DFT results

formula	space group	functional	result
ScIn3Ga4O12	C2/m, no. 12	HSE06	density 6.286 g/cm³; mean distance to the nearest neighbour 1.982 Å; lattice constant a 24.62 Å; lattice constant b 3.307 Å; lattice constant c 5.738 Å; β of the conventional cell 103.4 °
Cd2ZnS3	Cm, no. 8	r2SCAN	density 4.588 g/cm³; mean distance to the nearest neighbour 2.406 Å; mean distance from Zn to its 4 nearest neighbours 2.352 Å
Li2ZnSiS2Te2	C2	PBEsol	density 3.880 g/cm³; mean distance to the nearest neighbour 2.329 Å; lattice constant a 12.94 Å; lattice constant b 5.644 Å; lattice constant c 5.418 Å; β of the conventional cell 112.6 °
CuAg3Zn2Si2Te8	C2	PBEsol	density 5.848 g/cm³; mean distance to the nearest neighbour 2.588 Å; lattice constant a 8.560 Å; lattice constant b 12.34 Å; lattice constant c 8.574 Å; β of the conventional cell 90.01 °
Fe16IrAu	C2/m, no. 12	PBEsol	density 10.17 g/cm³; mean distance to the nearest neighbour 2.403 Å; lattice constant a 9.018 Å; lattice constant b 8.580 Å; lattice constant c 5.703 Å; β of the conventional cell 108.3 °
Zr4MoC4	I4/m, no. 87	r2SCAN	density 6.837 g/cm³; mean distance to the nearest neighbour 2.202 Å; lattice constant a 7.220 Å; lattice constant c 4.743 Å; mean distance from Zr to its 5 nearest neighbours 2.326 Å
Nb7WCo16	P-43m, no. 215	r2SCAN	density 9.986 g/cm³; mean distance to the nearest neighbour 2.476 Å; lattice constant a 6.661 Å; mean distance from Nb to its 16 nearest neighbours 2.796 Å; mean distance from W to its 16 nearest neighbours 2.768 Å
Nb4Rh4As3P	Pm, no. 6	r2SCAN	density 9.508 g/cm³; mean distance to the nearest neighbour 2.468 Å; lattice constant a 6.441 Å; lattice constant b 3.840 Å; lattice constant c 7.337 Å; β of the conventional cell 90.03 °
Ag5AuCu10	Immm, no. 71	r2SCAN	density 10.36 g/cm³; mean distance to the nearest neighbour 2.639 Å; lattice constant a 7.474 Å; lattice constant b 7.635 Å; lattice constant c 7.707 Å; mean distance from Au to its 12 nearest neighbours 2.714 Å
PdAu5Cu4	Cmmm	r2SCAN	density 15.02 g/cm³; mean distance to the nearest neighbour 2.663 Å; mean distance from Au to its 12 nearest neighbours 2.811 Å; mean distance from Pd to its 12 nearest neighbours 2.713 Å
Ca2La2Ir8As7P	I4mm, no. 107	r2SCAN	density 10.64 g/cm³; mean distance to the nearest neighbour 2.577 Å; lattice constant a 5.701 Å; lattice constant c 23.54 Å; mean distance from P to its 4 nearest neighbours 2.324 Å; mean distance from As to its 4 nearest neighbours 2.470 Å
TiPtCo2	P21/m, no. 11	r2SCAN	density 11.42 g/cm³; mean distance to the nearest neighbour 2.456 Å; lattice constant a 4.716 Å; lattice constant b 4.274 Å; lattice constant c 5.219 Å; β of the conventional cell 94.00 °